First-principles data

Compound & Space group & Case & Theory & Result \\
\hline
TiZrGe$_4$ & Amm2, no. 38 & - & DFT-LDA & density of states N(E) averaged over approximately E$_F$ ± 0.4 eV 0.364 states/eV per atom \\
PdV$_2$ & P4/nmm, no. 129 & - & AM05 & density of states N(E) averaged over approximately E$_F$ ± 0.4 eV 0.950 states/eV per atom \\
Al$_2$AsP & P$\bar{6}$m2, no. 187 & (1+1) SL & r²SCAN & density of states N(E) averaged over approximately E$_F$ ± 0.4 eV 0.190 states/eV per atom; VRH shear modulus G 39.93 GPa; Young's modulus E in the Hill approximation 106.0 GPa; Poisson's ratio (Voigt–Reuss–Hill average) 0.328; longitudinal sound speed in the polycrystalline material 6.319 km/s; polycrystalline shear wave velocity 3.199 km/s \\
Hf$_2$ScAs & Cmcm, no. 63 & - & TPSS & density of states N(E) averaged over approximately E$_F$ ± 0.4 eV 0.789 states/eV per atom \\